DFT results

PBE+D3(BJ) gives PbZnI₄ [#156] ((0001) biaxial strain, ε = +2.4%) a directionally averaged hole effective mass (harmonic mean) of 0.663 m_e, a ΔE vs. the undeformed cell of 5.309 meV/atom and a mean in-plane stress σ_∥ (positive = tensile) of 0.967 GPa. GGA-PBEsol predicts that W₂MoO₉ [#164] (remark: doubtful: the gap is so narrow that the bands may be inverted) has a directionally averaged hole effective mass (harmonic mean) of 1.674 m_e. WC predicts that SnPtS₄ [#156] ((0001) biaxial strain, ε = -0.8%) (remark: doubtful) has a directionally averaged hole effective mass (harmonic mean) of 1.385 m_e. TPSS predicts that NaAgBr₂ [#156] has a directionally averaged hole effective mass (harmonic mean) of 1.092 m_e.